First-principles data

- Hf2Pt2InSb (space group I-42d): r2SCAN formation energy -1.0 eV per atom
- Mg2AlB4O (space group P-3m1), (01-18) surface: r2SCAN specific surface energy 1.9 J/m²
- Pt3NiSi4 (space group No. 11): r²SCAN, from the optical spectrum Drude plasma frequency 4.41 eV
- PrB4 (praseodymium tetraboride) (space group No. 127): r2SCAN λep⟨(ħω)²⟩ with the r²SCAN functional 622 meV², α²F-weighted log-average phonon energy from r2SCAN 38.8 meV
- Pt2Te (space group Cmcm): r²SCAN+D4 bulk modulus 55 GPa
- CsTaAs2 (space group I-42d), (100) surface: r2SCAN IP 3.7 eV
- YCuO3 (space group Pnma), temperature: 300: HSE06 κL along c at 300 K (HSE06, phonon BTE) 7.60 W/m-K
- C40 TiSi2 (space group P6222): r2SCAN formation energy -0.5 eV per atom [lab value: TiSi2 (Fddd): formation enthalpy -42.9 kcal/mol (298 K)]
- Ir4NiW5 (space group No. 51): r²SCAN, with independent particles 365 nm k value of the film 3.37, refractive index n of the film at 365 nm 3.97
- Fe3Se (space group No. 59): r2SCAN volume 16 Å³ per atom
- CsMoBr4 (space group R3m): Boltzmann equation in r²SCAN (remark: without scattering by spins) ratio of maximum to minimum directional lattice thermal conductivity at 300 K from the Boltzmann transport equation with the r2SCAN functional 1.70, worst-direction phonon thermal conductivity kph at 300 K (Boltzmann transport, r2SCAN) 0.19 W/m-K, average κL at 300 K (BTE, r2SCAN) 0.24 W/m-K
- PtSrSb (space group No. 187): r2SCAN bulk modulus 68 GPa